{"compound": "Cr2Mn", "system": "film with its surfaces parallel to the (0001) planes, film thickness ~12 Å, {111}-oriented with respect to the parent cubic axes", "method": "HSE", "calculated E_gap [eV]": 0.00}
{"compound": "hexagonal NiCl2", "space_group": "#186", "system": "freestanding sheet, layer count 1", "method": "r²SCAN+rVV10", "energy of cleavage [J/m^2]": 0.23}
{"compound": "rocksaline MgMoN2", "system": "strontium on the molybdenum site, substitution level 1/8", "method": "HSE", "calculated gap between the highest occupied and lowest unoccupied levels [eV]": 0.000}
{"compound": "La2PtPdP2", "space_group": "P-6m2", "system": "S substituting for P (next to 3 Pd), 1 in 8", "method": "HSE", "substitution energy [eV]": -0.21}
{"compound": "rhombohedral CsRb2YI6", "space_group": "#146", "method": "HISS", "calculated widest band gap in the vicinity of the Fermi level [eV]": 5.160, "calculated gap between the highest occupied and lowest unoccupied levels [eV]": 5.160}
{"compound": "tetragonal Pd6ZnSi (100)", "space_group": "#139", "system": "10.1 Å thin film", "method": "GGA-PBEsol", "surface energy [J/m^2]": 1.57}
{"compound": "Na2In2SiS6", "space_group": "Cc", "method": "HISS", "calculated widest band gap in the vicinity of the Fermi level [eV]": 4.014, "calculated gap between the highest occupied and lowest unoccupied levels [eV]": 4.014, "experiment": "band gap 3.27 eV (monoclinic)"}
{"compound": "trigonal MoRhCo2 (11-20)", "space_group": "#156", "system": "6.6 Å thin film", "method": "LDA", "DOS near E_F (about ±0.2 eV) [states/eV per atom]": 1.413, "spin polarisation near the Fermi level [%]": -34.78, "maximum local spin moment [Bohr magnetons]": 1.877}
{"compound": "PtTa2Se6", "system": "neutral selenium vacancy defect (site 1 of 3) in a sheet, 27 atoms per supercell", "method": "r²SCAN", "DOS near E_F (about ±0.4 eV) [states/eV per atom]": 0.202}
{"compound": "orthorhombic CrAsSe", "space_group": "#29", "system": "neutral arsenic self-interstitial, 24-atom cell, chemical potentials of the pure elements", "method": "AM05", "remark": "doubtful: it includes the strain energy of another functional's geometry", "ΔE_f [eV]": 2.18}
{"compound": "orthorhombic Nb2MoVS8", "space_group": "#25", "method": "r²SCAN", "DOS near E_F (about ±0.4 eV) [states/eV per atom]": 0.353, "spin polarisation near the Fermi level [%]": -15.96, "maximum local spin moment [Bohr magnetons]": 1.224}
{"compound": "orthorhombic AuSb (010)", "space_group": "#62", "system": "7.6 Å thin film", "method": "GGA-PBEsol", "average nearest-neighbor distance [Å]": 2.722, "film thickness measured between the outermost atomic centers [Å]": 6.065, "shortest nearest-neighbor distance [Å]": 2.686}
{"compound": "tetragonal RuGeSi (001)", "space_group": "#129", "system": "5.4 Å thin film", "method": "GGA-PBEsol", "E_vac − E_F [eV]": 4.93}
{"compound": "monoclinic Fe5CoPtNi5", "space_group": "#8", "method": "r²SCAN", "DOS near E_F (about ±0.4 eV) [states/eV per atom]": 0.670, "spin polarisation near the Fermi level [%]": -61.35, "maximum local spin moment [Bohr magnetons]": 3.005}
{"compound": "monoclinic Ti2VC2", "space_group": "#12", "method": "r²SCAN", "heat of formation [eV atom⁻¹]": -0.81}
{"compound": "tetragonal SrMg5Y4", "space_group": "#123", "system": "neutral magnesium vacancy defect (site 3 of 3), 40-atom cell, chemical potentials of the pure elements", "method": "r²SCAN+rVV10", "ΔE_f [eV]": 1.83}
{"compound": "La3Bi2Te", "space_group": "P-3m1", "system": "neutral Te interstitial, 24-atom cell, from the pure elements", "method": "r²SCAN+SOC", "remark": "doubtful: it includes the strain energy of another functional's geometry", "ΔE_f [eV]": 1.67}
{"compound": "orthorhombic Mo2WPt6Cu3", "space_group": "#65", "method": "r²SCAN", "heat of formation [eV atom⁻¹]": -0.30}
{"compound": "chalcopyrite GaAlAs2", "space_group": "I-42d", "system": "(110) surface, 14.0 Å film", "method": "WC", "E_vac − E_CBM [eV]": 4.35}
{"compound": "rhombohedral Ga4Al4P7As", "space_group": "#160", "system": "neutral gallium vacancy defect (site 3 of 4), 48 atoms per supercell", "method": "GGA-PBEsol", "calculated gap between the highest occupied and lowest unoccupied levels [eV]": 0.000}
{"compound": "monoclinic Ba2SrPbSe4", "space_group": "#10", "system": "neutral selenium vacancy defect (next to 3 Ba, 1 Pb and 2 Sr), 32 atoms per supercell", "method": "HSE", "calculated widest band gap in the vicinity of the Fermi level [eV]": 1.509, "calculated gap between the highest occupied and lowest unoccupied levels [eV]": 0.969}
{"compound": "orthorhombic WVO4 (010)", "space_group": "#60", "system": "5.5 Å thin film", "method": "WC", "remark": "not the ground state; doubtful: it includes the strain energy of another functional's geometry", "surface energy [J/m^2]": 1.55}
{"compound": "orthorhombic Hg2Zn3S2Te3 (010)", "space_group": "#44", "system": "6.4 Å thin film", "method": "GGA-PBEsol", "E_vac − E_CBM [eV]": 4.26}
{"compound": "hexagonal Co6BGe2", "space_group": "#189", "system": "gallium on the germanium site, substitution level 1/6", "method": "HSE", "remark": "doubtful: it includes the strain energy of another functional's geometry", "substitution energy [eV]": -0.96}
{"compound": "Ca4FeMn2C5", "space_group": "C2/m", "method": "r²SCAN", "remark": "doubtful", "atomic volume [A^3/atom]": 16.9}
{"compound": "CoTeMoO6", "system": "neutral cobalt vacancy defect in a sheet, 36 atoms per supercell", "method": "r²SCAN", "remark": "not the ground state", "total spin magnetic moment of the cell [Bohr magnetons]": 11, "maximum local spin moment [Bohr magnetons]": 2.951}
{"compound": "Ca2Cu2Ga", "space_group": "C2/c", "method": "r²SCAN+D3(BJ)", "atomic volume [A^3/atom]": 19.9}
{"compound": "ZnCd2In3P3Se3", "space_group": "Cm", "method": "r²SCAN", "arithmetic mean of the Voigt and Reuss shear moduli [GPa]": 26.55, "Hill-averaged Young's modulus [GPa]": 69.74, "maximum zone-centre vibrational frequency of the computational cell [cm^-1]": 347.6, "ν_VRH": 0.313, "aggregate compressional wave velocity V_P [km/s]": 4.370, "speed of sound (shear waves, polycrystal) [km/s]": 2.278}
{"compound": "monoclinic Hf2IrSi2", "space_group": "#12", "system": "zinc on the silicon site, substitution level 1/12", "method": "HSE", "DOS near E_F (about ±0.4 eV) [states/eV per atom]": 0.238}
{"compound": "rhombohedral MgLa2VO6", "space_group": "#148", "method": "r²SCAN", "calculated widest band gap in the vicinity of the Fermi level [eV]": 1.783, "calculated gap between the highest occupied and lowest unoccupied levels [eV]": 0.634}
{"compound": "trigonal HfZr3Sb2P2", "space_group": "#156", "system": "bromine on the phosphorus site (next to 3 Hf and 3 Zr), substitution level 1/8", "method": "r²SCAN+SOC", "DOS near E_F (about ±0.4 eV) [states/eV per atom]": 0.294}
{"compound": "hexagonal TiTaAl (10-10)", "space_group": "#194", "system": "7.9 Å thin film", "method": "LDA", "calculated E_gap [eV]": 0.00}